Simulation summary

As<sub>2</sub>Ta, (101)-oriented film, about 10 Å thick, with Si for the outermost As | LDA | work function φ 4.93 eV
Pd3AuCu2Sn8 [Pm] | r2SCAN+D3(BJ)-ATM (remark: doubtful: it includes the strain energy of another functional's geometry) | ΔE<sub>mix</sub> vs. R-3m Pd<sub>2</sub>CuSn<sub>4</sub> and R-3m Au<sub>2</sub>CuSn<sub>4</sub> -1.593 meV/atom
Al<sub>2</sub>CoRh(110) slab [Fm-3m, #225], 4.1 Å film | r²SCAN | surface formation energy 2.30 J/m²
Ca3Y3AsP2S3 [Cm] | r²SCAN | atomic volume 23.6 Å³ per atom
AlAuTi, (11-20)-oriented film, about 9 Å thick, with Cd for the outermost Al | PBEsol | work function φ 4.77 eV
MnTa<sub>2</sub>W, (100)-oriented film, about 9 Å thick ({110} on the underlying cubic axes), with Re for the outermost Mn | PBEsol | electronic DOS in a window of about ±0.2 eV centered on the Fermi energy 0.778 states/eV per atom
BiHfMg(100) slab [P4/nmm, #129], 4.3 Å film | LDA | work function φ 4.08 eV
Ca6AuZn5 [C2/m], Al substituting for Zn (next to 8 Ca), 1 in 15 | PBEsol | lattice constant a 5.108 Å | b-axis length 15.33 Å | length of lattice vector c 7.196 Å | mean dopant–neighbour distance over the 8 closest atoms 3.161 Å | relative variation of the volume per atom 0.308 %
TaTiV3Cu [R3m] | PET-OMAD-S (machine-learned potential) | atomic volume 14.1 Å³ per atom
CaPS<sub>3</sub> [R-3, #148], ultrathin sheet, 2 layers | PET-MAD-S 1.6+D3(BJ) (machine-learned potential) | energy of cleavage 0.26 J/m²
Cr<sub>4</sub>VW<sub>3</sub> [P4/mmm, #123], Fe atom occupying a vanadium lattice site, 1 in 4 | MACE-MPA-0 (machine-learned potential) | substitutional energy 1.12 eV
C<sub>2</sub>Hf<sub>2</sub>NZr(11-20) slab [P3m1, #156], 8.1 Å film | HSE06 | calculated band gap 0.00 eV
MnO<sub>4</sub>W [Cmcm, #63], neutral Mn vacancy, 36-atom cell | MS-PBEl (remark: not the ground state) | net spin magnetic moment per cell 23 Bohr magnetons | max. atomic spin moment m<sub>s</sub> 4.424 Bohr magnetons
Te<sub>8</sub>VZr<sub>3</sub> [R-3m, #166], ultrathin sheet, 2 layers | r2SCAN+D3(BJ) | energy of cleavage 0.37 J/m²
Hf<sub>3</sub>S<sub>8</sub>Zr, Te atom occupying a S lattice site (next to 2 Hf and 1 Zr) in a sheet, 1 in 24 | N12-SX | EA 4.83 eV
Cd<sub>3</sub>Mg<sub>2</sub>STe<sub>4</sub> [Cm, #8] | r²SCAN | ΔE<sub>f</sub> -0.83 eV/atom
NbSi<sub>2</sub>TaY<sub>2</sub> [P-4m2, #115] | LDA | electronic DOS in a window of about ±0.4 eV centered on the Fermi energy 0.791 states/eV per atom
Au<sub>5</sub>Cu<sub>4</sub>Pd [Cmmm, #65] | r²SCAN | ΔE<sub>f</sub> -0.09 eV/atom
Li2O [Fm-3m], Re substituting for Li, 2.5% Re | AM05 (remark: doubtful) | calculated widest band gap in the vicinity of the Fermi level 1.556 eV; vs lab value: undoped Li2O (Fm-3m): band gap 8.0 eV (single crystal)
ScTe<sub>4</sub>(100) slab [P4/mcc, #124], 12.6 Å film | HSE06 | calculated E<sub>g</sub>^dir 1.035 eV
Cu<sub>3</sub>Pt<sub>4</sub>W [I4/mmm, #139] | PBEsol | elastic stiffness constant C<sub>33</sub> 308.5 GPa | elastic stiffness constant C<sub>44</sub> 113.9 GPa | Voigt-Reuss-Hill Poisson ratio ν<sub>VRH</sub> 0.330 | longitudinal wave speed c<sub>L</sub> in a polycrystal 4.572 km s⁻¹ | transverse sound velocity v<sub>t</sub> of the polycrystalline aggregate 2.306 km s⁻¹ | θ<sub>D</sub> from elastic constants 320.9 K
AgAl<sub>2</sub>SiSr(100) slab [Imm2, #44], 6.3 Å film | LDA | calculated band gap 0.00 eV
TaPt2, (001) film, about 8 Å thick ({11-20} on the underlying hexagonal axes), with V for the outermost Ta | optB88-vdW | work function φ 4.66 eV
SnGe11 [Pmm2], neutral Ge vacancy (site 3 of 7), 24-atom cell, Ge-rich | PBEsol (remark: doubtful) | formation energy 1.71 eV